First-principles data

1. Zr2Si in P63/mmc: HSE06 (remark: doubtful: it includes the strain energy of another functional's geometry) formation energy -0.66 eV per atom; vs expt.: Zr2Si (CuAl2 type, I4/mcm): formation enthalpy -50 kcal/mol (298 K)
2. PtIrScMg in P4mm: PBEsol formation energy -0.88 eV per atom
3. Na2TlInF6 in R3: MS0 (remark: doubtful: it includes the strain energy of another functional's geometry) formation energy -2.49 eV per atom
4. Li2NaF3 in I4/mmm: PBEsol formation energy -2.77 eV per atom
5. SnMgP2 in I-42d: r2SCAN+rVV10 (remark: doubtful: it includes the strain energy of another functional's geometry) formation energy -0.40 eV per atom
6. Ti2WC2Si in P3m1: LDA (remark: doubtful: it includes the strain energy of another functional's geometry) formation energy -0.61 eV per atom
7. SnGeSb2S5 in R3m: optB88-vdW formation energy -0.46 eV per atom
8. BaSi2 in P63mc: PET-MAD-S 1.6 (machine-learned potential) formation energy -0.37 eV per atom; vs expt.: BaSi2 (Pnma): formation enthalpy -36.6 kcal/mol, or -0.529 eV/atom (298 K)
9. Mg2Si2AsP3 in C2: r2SCAN formation energy -0.50 eV per atom
10. YSrSi4 in I-4m2: RPA@r2SCAN formation energy -0.43 eV per atom
11. GaBa2 in I4/mmm: r2SCAN formation energy -0.32 eV per atom
12. NbZr2HfN4 in P3m1: PBEsol formation energy -1.71 eV per atom